Calculations on Au2P3 (C2/m) (-1.6% uniaxial strain parallel to [010]) with DFT-PBEsol yield a maximum first-shell bond length around gold of 2.344 Å and an average transverse strain of 0.684 %.